With r2SCAN, we obtain for a single W atom inserted into an amorphous SiCN:H network with 39 at.% H (0 charge state, average over supercells) (remark: the glass is a bond-switching model) a Q_Bader(W) at the initial minimum of the migration path of 1.48 e, a total magnetic moment in the initial state of migration of 0.0 μ_B, a shortest interatomic distance to W in the initial state of migration of 1.70 Å and an E_strain of the glass (initial state of migration) of 10.35 eV.